DFT results

An S atom (bonded to 3 O and C) of intact adsorbed MeSO3H on amorphous SiO2 after drying, with 1.4 free OH/nm² and exposed, strained Si centers (coverage 0.69 per nm²) was studied in HSE06 ΔSCF on r2SCAN+rVV10 geometries (remark: not checked against measurements; one small patch, and a learned potential made the glass; the surface is metastable, as it has a lower form; at best metastable, as a reacted form is lower), where its S 2p3/2 BE shift relative to S coordinated to 3 O and one C in methanesulfonic acid (MSA) vapor equals 0.92 eV.